DFT results

- CaAg (Cmcm), +1% biaxial strain in the (001) plane: LDA density of states N(E) averaged over approximately E_F ± 0.2 eV 0.587 states/eV per atom, Fermi-surface average of v_F 5.500 10⁵ m/s
- FeWSn2 (P21): PBEsol density of states N(E) averaged over approximately E_F ± 0.2 eV 0.790 states/eV per atom, degree of spin polarisation around E_F -49.08 %, highest spin moment of any atom 2.091 Bohr magnetons
- Nb4AlN5 (C2/m): AM05 density of states N(E) averaged over approximately E_F ± 0.2 eV 0.306 states/eV per atom
- InBTeF4 (F-43m), on the lattice of InBSeF4: PBE density of states N(E) averaged over approximately E_F ± 0.2 eV 0.067 states/eV per atom